First-principles data

1. trirutile-type NiTa2O6, nickel-site titanium, 1 in every 4 substituted: DFT-r2SCAN theoretical gap between filled and empty levels 0.000 eV
2. orthorhombic SeO2 (Pmc21), selenium-site gallium (site 2 of 2), 1 in every 8 substituted: HSE06+D3(BJ) theoretical gap between filled and empty levels 3.181 eV, net spin moment of the cell 1 μB, largest spin moment on one atom 0.836 μB
3. InAlB2P4 (Pmm2), Mg substituting for In, 1 in 4: DFT-PBEsol theoretical gap between filled and empty levels 0.000 eV
4. tetragonal ordered Cd0.4Hg0.4Zn0.2Te (I-4m2), tellurium-site arsenic (next to 4 Hg), with 10% arsenic: DFT (LDA) theoretical gap between filled and empty levels 0.000 eV
5. monoclinic ordered Sn0.5Ge0.5Se (Cm), neutral interstitial selenium, 48 atoms per supercell: HISS+SOC theoretical gap between filled and empty levels 0.000 eV
6. tetragonal NaLi2CrO4 (I-42m): DFT-HSE06 theoretical gap between filled and empty levels 2.165 eV, largest spin moment on one atom 0.967 μB
7. monoclinic SrZrGe2O7 (C2), germanium-site gallium, 1 in every 6 substituted: LC-ωPBE theoretical gap between filled and empty levels 8.017 eV, net spin moment of the cell 1 μB, largest spin moment on one atom 0.816 μB
8. La2FeSnO6 (R-3), Zr substituting for La, 1 in 6: WC (remark: not the ground state) theoretical gap between filled and empty levels 0.000 eV
9. tetragonal BaCuN (P42/mmc), barium-site cesium, 1 in every 8 substituted: rev-vdW-DF2 theoretical gap between filled and empty levels 0.000 eV
10. tetragonal Ag2ZnSnTe4 (I-42m), tin-site antimony, 1 in every 4 substituted: DFT-HSE06 theoretical gap between filled and empty levels 0.000 eV
11. trigonal ordered Sn0.125Ge0.625Si0.25 (P3m1), silicon-site arsenic (site 4 of 4), 1 in every 12 substituted: vdW-DF3-opt2 theoretical gap between filled and empty levels 0.000 eV
12. orthorhombic Ga7PAs4Sb2 (Imm2), arsenic-site nitrogen (site 4 of 4), 1 in every 8 substituted: DFT-PBEsol (remark: doubtful: it relaxed to a cell whose proportions differ from the given one's by over 8%) theoretical gap between filled and empty levels 0.000 eV
13. trigonal In2Bi2Se5 (P-3m1), neutral indium on the selenium site (next to 3 Bi and 3 In), 36 atoms per supercell: r²SCAN+D3(BJ) theoretical gap between filled and empty levels 0.000 eV
14. rhombohedral ordered In0.75Al0.25Sb (R3m), antimony-site selenium (site 2 of 8), with 12.5% selenium: DFT-HSE06 theoretical gap between filled and empty levels 0.000 eV
15. GaAl5PAs5 (Pmm2), neutral Al-on-As antisite (site 5 of 5), 24-atom cell: PBEsol+D3(BJ) (remark: doubtful: the moment doesn't fit the electron count, so bands are partly filled on this k-mesh) theoretical gap between filled and empty levels 0.000 eV
16. tetragonal CdIn2O4 (I41/amd), cadmium-site cobalt, 1 in every 4 substituted: DFT-HSE06 theoretical gap between filled and empty levels 1.879 eV, net spin moment of the cell 3 μB, largest spin moment on one atom 2.675 μB
17. In5Ga2PSb6 (Cm), neutral Ga vacancy (site 1 of 2), 42-atom cell: DFT-r2SCAN (remark: doubtful: the moment doesn't fit the electron count, so bands are partly filled on this k-mesh) theoretical gap between filled and empty levels 0.000 eV
18. H8CdCuO4Cl4 (P-1), neutral O vacancy (3-fold site), 36-atom cell: DFT-HSE06 theoretical gap between filled and empty levels 2.925 eV, net spin moment of the cell 2 μB, largest spin moment on one atom 0.736 μB
19. monoclinic FeNiSb6 (C2/m), neutral vacancy on the antimony sublattice (site 4 of 4), 32 atoms per supercell: DFT-r2SCAN theoretical gap between filled and empty levels 0.000 eV
20. monoclinic In4Ga3As6Sb (Cm): DFT-HSE06 theoretical gap between filled and empty levels 0.071 eV
21. rhombohedral CsInF3 (R-3), neutral vacancy on the fluorine sublattice, 30 atoms per supercell: DFT-PBEsol theoretical gap between filled and empty levels 0.000 eV
22. tetragonal FeGa3 (P42/mnm), gallium-site tellurium (3-fold site), 1 in every 24 substituted: r²SCAN+rVV10 (remark: doubtful) theoretical gap between filled and empty levels 0.000 eV
23. triclinic Sn2SiGe3 (P1), germanium-site phosphorus (site 3 of 6), 1 in every 12 substituted: DFT (LDA) theoretical gap between filled and empty levels 0.000 eV
24. monoclinic ZnIn5As5Sb (C2), short dopant–dopant distance: BEEF-vdW theoretical gap between filled and empty levels 0.000 eV